Calculated properties

[LDA] Mg4IrCu2 (space group R-3m) (remark: doubtful: it includes the strain energy of another functional's geometry): formation energy = -0.15 eV per atom
[HISS] monoclinic YScIn2N4 (space group P21/m): theoretical smallest direct gap = 2.879 eV, hole mass (harmonic mean over directions) = 0.540 m_e
[r2SCAN] scheelite-type calcium molybdenum oxide (space group I41/a), substitutional Sc impurity at the Ca site, substitution level 1/8: lattice constant a = 5.179 Å, lattice constant c = 11.27 Å, mean distance from the doped site to its 8 nearest neighbours = 2.275 Å, change in volume per atom = -2.727 %
[HSE06] Ti3Ta4NbC4 (space group P3m1), neutral Nb vacancy, 48-atom cell, from the pure elements (remark: doubtful: it includes the strain energy of another functional's geometry): formation energy = 5.55 eV
[r²SCAN+rVV10] trigonal Ni3AuInBi (space group P3m1), neutral vacancy on the Ni sublattice (next to 3 Au, 3 Bi, 2 In and 6 Ni), 36-site supercell: density of states within about 0.4 eV of the Fermi level = 0.537 states/eV per atom
[BLYP] YScSn (space group P4/nmm): density of states within about 0.4 eV of the Fermi level = 1.110 states/eV per atom
[v2-sregTM] monoclinic Ta9Nb2 (100) (space group C2/m), 7.7 Å thick film: density of states within about 0.2 eV of the Fermi level = 1.214 states/eV per atom
[LDA] monoclinic CsAsH2 (010) (space group Cm), 14.8 Å thick film: ionization energy = 3.60 eV
[PBEsol] Sr3BiS4 (space group I4/mmm): density of states within about 0.4 eV of the Fermi level = 0.189 states/eV per atom
[MACE-MPA-0 (machine-learned potential)] rhombohedral Rh4Ni (space group R-3m): shear modulus (Hill average) = 131.2 GPa, Young's modulus (Hill average) = 337.9 GPa, elastic constant C11 = 468.1 GPa, elastic constant C12 = 181.1 GPa, elastic constant C13 = 154.3 GPa, elastic constant C33 = 467.7 GPa
[r²SCAN+rVV10] Fe2CoPt3 (space group P4/mmm): density of states within about 0.4 eV of the Fermi level = 0.681 states/eV per atom, spin polarisation near the Fermi level = -57.77 %, largest spin moment on one atom = 3.230 μB
[PBEsol] cubic Fe13Ge3 (space group Pm-3m), substitutional Bi impurity at the Ge site, substitution level 1/6: substitution energy = 2.72 eV
[rVV10] TaMoS3Se (space group P1): lattice constant a = 3.331 Å, lattice constant b = 5.778 Å, lattice constant c = 12.89 Å
[LDA] monoclinic Ca3YNi8 (space group Cm), neutral Ca antisite on the Ni site (site 2 of 4), 36-site supercell: density of states within about 0.4 eV of the Fermi level = 0.784 states/eV per atom
[MS-PBEl] monoclinic La2Ag3Cu2 (space group C2/m), substitutional Pb impurity at the Ag site (11-fold site), substitution level 1/12: density of states within about 0.4 eV of the Fermi level = 0.581 states/eV per atom
[HSE06] monoclinic Y2ZrO5 (space group C2/c), neutral interstitial Y, vs. pure elements, 32 atoms/cell (remark: doubtful: it includes the strain energy of another functional's geometry): formation energy = 4.12 eV